Simulation summary

According to OFR2, ZrPdCu4 (F-43m, no. 216) has an electronic density of states near the Fermi level (within about 0.2 eV) of 0.419 states/eV per atom.
According to GGA-PBEsol, MgCu2In (Fm-3m, no. 225) has an electronic density of states near the Fermi level (within about 0.2 eV) of 0.212 states/eV per atom, an average band velocity magnitude at EF of 12.66 10⁵ m/s, a shear modulus (VRH average) of 38.91 GPa, a VRH Young's modulus of 102.6 GPa, an elastic tensor component C11 of 113.2 GPa and an elastic tensor component C12 of 84.85 GPa.
At the r²SCAN+D3(BJ) level, La2GaSn (Amm2, no. 38) (at the lattice parameters of Sr2GaSn) shows an electronic density of states near the Fermi level (within about 0.2 eV) of 0.974 states/eV per atom and an average band velocity magnitude at EF of 2.449 10⁵ m/s.
According to r²SCAN, NiGaAl (F-43m, no. 216) has an electronic density of states near the Fermi level (within about 0.2 eV) of 0.404 states/eV per atom, an average band velocity magnitude at EF of 9.631 10⁵ m/s, an unscreened plasma energy averaged over polarisation directions of 8.313 eV and a directionally averaged resistivity–mean free path product of 7.158 10⁻¹⁶ Ω m².